Calculated properties

short-circuited metal-insulator-metal stack (metal: Rh(111), insulator: wurtzite Ga0.67Sc0.33N(0001)), 8-cation-layer monodomain film, zigzag-chain ordering of the minority cation, abrupt interfaces, face-centered cubic rhodium strained to match
functional: r²SCAN+rVV10
remark: not checked against measurements
electrode ε_2 (lower principal value, matched to film, tensile +): 2.5 %
higher principal epitaxial strain of the electrode on the film (tensile positive): 2.5 %

shorted PbZr0.5Ti0.5O3-based FeCAP (P4mm phase, (001) orientation) with Ir(001) electrodes, 17 cation planes thick, ending in PbO, ordered alloy, fcc Ir strained to fit the film, abrupt single-domain model
functional: r²SCAN+rVV10
remark: not checked against measurements
electrode ε_2 (lower principal value, matched to film, tensile +): 3.7 %
higher principal epitaxial strain of the electrode on the film (tensile positive): 3.7 %